First-principles data

When Fm-3m Cu(110) on P-4m2 InGaAs2(100) [zincblende (110)] is calculated with r²SCAN+rVV10, the shortest film–substrate distance is 2.31 angstrom and the interface dipole potential step ΔV is 0.03 eV.
When tetragonal TaAs(101)/rhombohedral CaSnF$_6$(01$\bar{1}$2) is calculated with r²SCAN+rVV10 (remark: this method failed a lab check: work of separation), the work of separation per unit area is 0.74 J m-2.
When orthorhombic Si$_2$N$_2$O(100)/cubic Al(111) is calculated with r²SCAN+rVV10 (remark: this method missed its lab check), the optical dielectric constant of the film along the surface normal is 3.03.
We ran r²SCAN+rVV10 on tetragonal Gd$_2$BiO$_2$(103)/rhombohedral LaCuO$_2$(01$\bar{1}$2) and found that its shortest film–substrate distance is 2.22 angstrom and its interface dipole potential step ΔV is 0.61 eV.
We ran HSE06 + SOC on the junction between Ga$_{0.5625}$In$_{0.4375}$As and AlSb$_{0.375}$As$_{0.625}$, pseudomorphic on In$_{0.8125}$Ga$_{0.1875}$P(001) and found that its conduction band discontinuity ΔE$_c$ (positive if higher in the second layer) is 0.705 eV, its valence band discontinuity ΔE$_v$ (positive if higher in the first layer) is 0.083 eV, its calculated E$_g$(first layer) is 0.729 eV and its calculated E$_g$(second layer) is 1.517 eV.
When tetragonal Sn(101)/orthorhombic TaVO$_5$(010) is calculated with r²SCAN+rVV10, the shortest film–substrate distance is 2.13 angstrom and the interface dipole potential step ΔV is -2.03 eV.
When substitutional Se on the As site at the Pd(001)/GaAs(001) interface (1.56×10¹⁴ per cm²) is calculated with r2SCAN (remark: a lone dopant may differ; an idealized interface; this method failed its lab check on Si and Ge), the energy for As-site substitution in the GaAs interior with respect to the main interfacial site is 1.08 eV, the energy change on moving the impurity from the main interface site to the arsenic site in the eighth atomic layer of GaAs is 0.84 eV, the site energy w.r.t. the main interface site (substituting for As, 4th GaAs atomic layer) is 0.38 eV and the energy at the As site in the second atomic layer of GaAs relative to the main interface site is 0.00 eV.
When amorphous Hf2Sc2O7 on GaP is calculated with r2SCAN (remark: a learned potential made the glass; this method failed its lab check), the dielectric layer mass density is 6.481 g/cm³ and the high-frequency dielectric constant of the insulator is 4.061.
When the ML GaSe/Bi(01$\bar{1}$2) interface is calculated with r²SCAN+rVV10 with HSE06 band edges (remark: this method failed a lab check: a barrier's change between two contacts, against spectra), the Schottky barrier height for electrons is 0.818 eV and the Schottky barrier height for holes is 2.17 eV.
When the orthorhombic InBr(111)/TiO$_2$(101) [I4$_1$/amd] interface is calculated with r²SCAN+rVV10 with HSE06 band edges, the valence band discontinuity ΔE$_v$ (positive if higher in the film) is 3.31 eV and the conduction band discontinuity ΔE$_c$ (positive if higher in the film) is 1.02 eV.
When a film of In(101) on Ga$_2$O$_3$(11$\bar{2}$0) (corundum type) is calculated with r²SCAN+rVV10 (remark: this method failed a lab check: a work of adhesion's change between two substrates), the interface separation energy is 0.62 J m-2, the W$_{adh}$ (upper limit 2 × metal surface energy) is 0.62 J m-2 and the Young's contact angle is 79 deg.
We ran HSE06 on CoSi$_2$(001)//Si$_{0.5}$Ge$_{0.5}$(001) interface, Ga on Ge/Si site (1.62×10¹⁴ per cm²) (remark: another sort of site lies lower; an idealized interface; the same calculation in r2SCAN failed its lab check) and found that its change in n-type Schottky barrier height (doped − undoped) is 0.16 eV.
When cubic GaP(100)/orthorhombic InI(010) is calculated with r²SCAN+rVV10, the work of separation per unit area is 0.66 J m-2, the shortest film–substrate distance is 2.51 angstrom and the interface dipole potential step ΔV is 0.99 eV.
When the junction between LaIn0.75Sc0.25O3 and Sr0.5Ba0.5HfO3, pseudomorphic on Sr0.5Ba0.5HfO3(001) is calculated with a dielectric-dependent hybrid + SOC, the valence band discontinuity ΔE$_v$ (positive if higher in the first layer) is 0.491 eV, the calculated E$_g$(first layer) is 5.405 eV and the calculated E$_g$(second layer) is 6.000 eV.
When the orthorhombic PdGe(011)/orthorhombic Sr$_2$PdO$_3$(001) interface is calculated with r²SCAN+rVV10 with HSE06 band edges (remark: this method failed a lab check: a barrier's change between two metals on one substrate), the Schottky barrier height for electrons is 0.46 eV and the Schottky barrier height for holes is 1.57 eV.
We ran r²SCAN+rVV10 on a film of Bi(0001) on Ca-terminated orthorhombic perovskite-structured CaSnO$_3$(010) and found that its interfacial distance is 2.66 angstrom.
We ran r²SCAN+rVV10 with HSE06 band edges on the cubic NdZn(100)/rhombohedral BaTiF$_6$(10$\bar{1}$0) interface (remark: this method failed a lab check: a barrier's change between two metals on one substrate; 4f levels left out) and found that its Schottky barrier height for electrons is 0.48 eV and its Schottky barrier height for holes is 6.16 eV.
We ran r²SCAN+rVV10 with HSE06 band edges on the hexagonal ThNi$_2$(10$\bar{1}$1)/orthorhombic InS(100) interface (remark: this method failed a lab check: a barrier's change between two metals on one substrate) and found that its Schottky barrier height for electrons is -0.09 eV and its Schottky barrier height for holes is 1.98 eV.
When the cubic AlAs(110)/tetragonal CuInS$_2$(110) interface is calculated with r²SCAN+rVV10 (remark: this method missed its lab check), the conduction band discontinuity ΔE$_c$ (positive if higher in the film) is 1.13 eV.
We ran r²SCAN+rVV10 on P-3m1 Cs2PtC2(10-10) on Pnma GeS(001) and found that its work of separation per unit area is 0.43 J m-2, its shortest film–substrate distance is 2.48 angstrom and its interface dipole potential step ΔV is -2.79 eV.
We ran r²SCAN with HSE06 band edges on SrVO3 on diamond(001) (remark: this method failed its lab check) and found that its Schottky barrier height for electrons is 4.14 eV and its Schottky barrier height for holes is 1.15 eV.
We ran r²SCAN+rVV10 with HSE06 band edges on a film of Ag(111) on HfO$_2$(101) (tetragonal zirconia type) and found that its Schottky barrier height for electrons is 2.13 eV.
When a Sr$_{0.7}$Al$_{0.3}$O$_{0.99}$N$_{0.11}$/Ge stack is calculated with dielectric-dependent PBE0 (remark: a learned potential made the glass; this method failed its lab check), the calculated E$_g$ of the dielectric is 4.035 eV.
When crystalline TiC deposited on HfSiO$_4$, with 7 O/nm² at the interface is calculated with r²SCAN with HSE06 band edges (remark: a learned potential made the glass; doubtful), the Schottky barrier height for holes is 4.559 eV.